Calculated properties

PtPd2Tl [P4/mmm] | PET-OMat-S (machine-learned potential) | shear modulus (Hill average) 36.49 GPa | Young's modulus (Hill average) 101.0 GPa | elastic constant C11 173.6 GPa | elastic constant C12 128.9 GPa | elastic constant C13 132.1 GPa | elastic constant C33 171.1 GPa
Mg5Cd3 [Cmmm] | MACE-MPA-0 (machine-learned potential) | shear modulus (Hill average) 12.70 GPa | Young's modulus (Hill average) 34.13 GPa | Poisson's ratio (Hill average) 0.344 | longitudinal speed of sound in a polycrystal 3.504 km/s | transverse speed of sound in a polycrystal 1.710 km/s | elastic Debye temperature 204.3 K
Li2Lu2Pd2SiGe [R3m] | DFT-PBEsol | shear modulus (Hill average) 47.96 GPa | Young's modulus (Hill average) 125.1 GPa | elastic constant C11 184.0 GPa | elastic constant C12 74.37 GPa | elastic constant C13 60.76 GPa
ZrRuFeSn [F-43m] | SevenNet-0 (machine-learned potential) | shear modulus (Hill average) 16.34 GPa | Young's modulus (Hill average) 47.35 GPa | elastic constant C11 159.3 GPa | elastic constant C12 151.3 GPa | elastic constant C44 37.47 GPa | Poisson's ratio (Hill average) 0.449
Al2LaSi2 [P4/mmm] | PET-OMAD-S (machine-learned potential) | shear modulus (Hill average) 39.35 GPa | Young's modulus (Hill average) 102.3 GPa | elastic constant C11 129.2 GPa | elastic constant C12 51.43 GPa | elastic constant C13 67.19 GPa | elastic constant C33 139.5 GPa
Ba2UCrO6 [Fm-3m] | DFT-PBEsol | shear modulus (Hill average) 77.95 GPa | Young's modulus (Hill average) 200.4 GPa | elastic constant C11 279.2 GPa | elastic constant C12 94.16 GPa | elastic constant C44 69.52 GPa | largest spin moment on one atom 2.630 μB
Cu4Cd2SiGeS8 [Amm2] | SevenNet-l3i5 (machine-learned potential) | shear modulus (Hill average) 23.85 GPa | Young's modulus (Hill average) 63.95 GPa | Poisson's ratio (Hill average) 0.341 | longitudinal speed of sound in a polycrystal 4.761 km/s | transverse speed of sound in a polycrystal 2.339 km/s | elastic Debye temperature 288.5 K
Ag2NiCu2Al5 [Cm] | MACE-MPA-0 (machine-learned potential) | shear modulus (Hill average) 44.02 GPa | Young's modulus (Hill average) 115.5 GPa | Poisson's ratio (Hill average) 0.312 | longitudinal speed of sound in a polycrystal 5.261 km/s | transverse speed of sound in a polycrystal 2.750 km/s | elastic Debye temperature 368.9 K
Zr2CoPtCu2In2 [P-4m2], using the Zr2CoPtCu2Al2 cell parameters | MACE-MPA-0 (machine-learned potential) | shear modulus (Hill average) 58.62 GPa | Young's modulus (Hill average) 162.4 GPa | elastic constant C11 344.9 GPa | elastic constant C12 135.1 GPa | elastic constant C13 225.1 GPa | elastic constant C33 265.8 GPa
In2GaN3 [P-4m2] | GFN1-xTB (tight binding) | shear modulus (Hill average) 35.84 GPa | Young's modulus (Hill average) 94.08 GPa | elastic constant C11 137.2 GPa | elastic constant C12 47.40 GPa | elastic constant C13 66.82 GPa | elastic constant C33 115.5 GPa
C14H8Te2 [P21/c] | rVV10 | shear modulus (Hill average) 4.70 GPa | Young's modulus (Hill average) 12.32 GPa | Poisson's ratio (Hill average) 0.311
Mn5B2Ga [I4/mcm] | SevenNet-0 (machine-learned potential) | shear modulus (Hill average) 54.15 GPa | Young's modulus (Hill average) 147.1 GPa | elastic constant C11 255.6 GPa | elastic constant C12 175.2 GPa | elastic constant C13 133.0 GPa | elastic constant C33 199.6 GPa
PbSi8C [R3m] | DFT-PBEsol | shear modulus (Hill average) 34.51 GPa | Young's modulus (Hill average) 91.02 GPa | elastic constant C11 125.3 GPa | elastic constant C12 46.38 GPa | elastic constant C13 63.02 GPa | elastic constant C33 172.9 GPa
Au7Cu [I4/mmm] | DFT-PBEsol | shear modulus (Hill average) 27.48 GPa | Young's modulus (Hill average) 78.33 GPa | elastic constant C11 194.3 GPa | elastic constant C12 163.2 GPa | elastic constant C13 164.0 GPa | elastic constant C33 196.1 GPa
RbCoGaF6 [P-31m] | MACE-MPA-0 (machine-learned potential) | shear modulus (Hill average) 12.25 GPa | Young's modulus (Hill average) 31.89 GPa | highest zone-centre vibration of the computed cell 449.2 cm⁻¹ | energy relative to the P312 order 142.1 meV/atom | Poisson's ratio (Hill average) 0.301 | longitudinal speed of sound in a polycrystal 3.543 km/s
Na2InBiBr6 [R3] | MACE-MPA-0 (machine-learned potential) | shear modulus (Hill average) 4.91 GPa | Young's modulus (Hill average) 13.27 GPa | elastic constant C11 21.96 GPa | elastic constant C12 12.49 GPa | elastic constant C13 11.57 GPa | elastic constant C33 19.10 GPa
In4Al3P4Sb3 [R3m] | PET-OMAD-S (machine-learned potential) | shear modulus (Hill average) 26.29 GPa | Young's modulus (Hill average) 68.45 GPa | elastic constant C11 96.58 GPa | elastic constant C12 39.19 GPa | elastic constant C13 34.16 GPa | elastic constant C33 110.1 GPa
Sc8Ge4TeSe3 [R-3m] | PET-OMat-S (machine-learned potential) | shear modulus (Hill average) 40.25 GPa | Young's modulus (Hill average) 101.2 GPa | elastic constant C11 115.9 GPa | elastic constant C12 41.02 GPa | elastic constant C13 49.11 GPa | elastic constant C33 114.8 GPa
Zr2Se5S [Pm] | GFN1-xTB (tight binding) | shear modulus (Hill average) 23.41 GPa | Young's modulus (Hill average) 60.26 GPa | Poisson's ratio (Hill average) 0.287
Sc8Si4TeSe3 [R-3m] | GAM | shear modulus (Hill average) 39.60 GPa | Young's modulus (Hill average) 99.62 GPa | elastic constant C11 111.6 GPa | elastic constant C12 39.71 GPa | elastic constant C13 49.32 GPa | elastic constant C33 118.6 GPa
Zr2NbWN4 [C2/m] | SevenNet-l3i5 (machine-learned potential) | shear modulus (Hill average) 73.20 GPa | Young's modulus (Hill average) 201.1 GPa | Poisson's ratio (Hill average) 0.374 | longitudinal speed of sound in a polycrystal 6.263 km/s | transverse speed of sound in a polycrystal 2.811 km/s | elastic Debye temperature 417.7 K
CdTe [R-3m] | PET-OMat-S+D3(BJ) (machine-learned potential) | shear modulus (Hill average) 12.21 GPa | Young's modulus (Hill average) 29.43 GPa | elastic constant C11 42.17 GPa | elastic constant C12 12.30 GPa | elastic constant C13 3.78 GPa | elastic constant C33 29.91 GPa [experimental value: CdTe (F-43m): shear modulus 14 GPa (polycrystal, 298 K); CdTe (cubic, F-43m): Young's modulus 36.52 GPa]
NbCoCu4 [F-43m] | PET-OMat-S (machine-learned potential) | shear modulus (Hill average) 62.67 GPa | Young's modulus (Hill average) 166.7 GPa | elastic constant C11 262.8 GPa | elastic constant C12 114.1 GPa | elastic constant C44 55.90 GPa | Poisson's ratio (Hill average) 0.330
L12 HfIr3 | PET-OMat-S (machine-learned potential) | shear modulus (Hill average) 156.6 GPa | Young's modulus (Hill average) 393.8 GPa | elastic constant C11 415.0 GPa | elastic constant C12 198.7 GPa | elastic constant C44 200.6 GPa | Poisson's ratio (Hill average) 0.258
Rh7Si [Fm-3m] | GFN1-xTB (tight binding) | shear modulus (Hill average) 92.92 GPa | Young's modulus (Hill average) 240.1 GPa | elastic constant C11 285.4 GPa | elastic constant C12 146.3 GPa | elastic constant C44 112.8 GPa | Poisson's ratio (Hill average) 0.292
Ca3Al3Si2NbO14 [P321] | DFT-PBEsol | shear modulus (Hill average) 44.17 GPa | Young's modulus (Hill average) 116.8 GPa | elastic constant C11 149.8 GPa | elastic constant C12 76.96 GPa | elastic constant C13 78.28 GPa
VAu3 [Pm-3m], using the VRh3 cell parameters | PET-OMat-S (machine-learned potential) | shear modulus (Hill average) 55.57 GPa | Young's modulus (Hill average) 160.5 GPa | elastic constant C11 500.2 GPa | elastic constant C12 465.9 GPa | elastic constant C44 115.4 GPa | Poisson's ratio (Hill average) 0.444
Ag2Zn3In3 [R32], using the Ag2Zn3Al3 cell parameters | PET-OMat-S (machine-learned potential) | shear modulus (Hill average) 44.75 GPa | Young's modulus (Hill average) 121.7 GPa | elastic constant C11 201.1 GPa | elastic constant C12 115.4 GPa | elastic constant C13 119.2 GPa | elastic constant C33 191.7 GPa
Ti5V2 [I4/mmm] | PET-OMat-S (machine-learned potential) | shear modulus (Hill average) 15.95 GPa | Young's modulus (Hill average) 45.61 GPa | elastic constant C11 164.9 GPa | elastic constant C12 72.41 GPa | elastic constant C13 90.51 GPa | elastic constant C33 134.4 GPa
Pd6AuAg [P4/mmm] | DFT-PBEsol | shear modulus (Hill average) 58.67 GPa | Young's modulus (Hill average) 159.5 GPa | elastic constant C11 234.9 GPa | elastic constant C12 165.2 GPa | elastic constant C13 166.4 GPa | elastic constant C33 234.4 GPa
Ac2SeTeH2 [P-3m1], on the lattice of Ac2SeTeF2 | SevenNet-l3i5 (machine-learned potential) | shear modulus (Hill average) 23.79 GPa | Young's modulus (Hill average) 59.28 GPa | elastic constant C11 69.64 GPa | elastic constant C12 21.43 GPa | elastic constant C13 19.16 GPa | elastic constant C33 92.95 GPa
InB6N4As3 [Imm2] | PET-OMat-S (machine-learned potential) | shear modulus (Hill average) 109.3 GPa | Young's modulus (Hill average) 273.0 GPa | Poisson's ratio (Hill average) 0.249 | Vickers hardness (empirical estimate) 16.51 GPa | longitudinal speed of sound in a polycrystal 7.880 km/s | transverse speed of sound in a polycrystal 4.558 km/s